DFT results

1. intermetallic Mo2Co3Cu [P-6m2, no. 187]: r2SCAN meta-GGA E_f 0.31 eV per atom